## BaMg2Si2O7 (C2/c)
r²SCAN results
Ba root mean square displacement (1D RMSD) at 0 K: 0.039 Å
Mg root mean square displacement (1D RMSD) at 0 K: 0.052 Å
Si root mean square displacement (1D RMSD) at 0 K: 0.042 Å
O root mean square displacement (1D RMSD) at 0 K: 0.059 Å